First-principles data

Nb6O12I7 (C2/m) | r²SCAN+rVV10 | density 4.42 g cm⁻³ | energy relative to competing phases 30 meV/atom | atomisation energy per atom 5.51 eV per atom